MS-B86bl run on Ba4P2S (space group I41/amd), Sb substituting for P, 1 in 8 (remark: doubtful: it includes the strain energy of another functional's geometry) finished: substitution energy = 0.41 eV
DFT-r2SCAN run on Hf4ZrS8Te2, P substituting for S (site 2 of 4) in a sheet, 1 in 24 (remark: doubtful) finished: substitution energy = 2.06 eV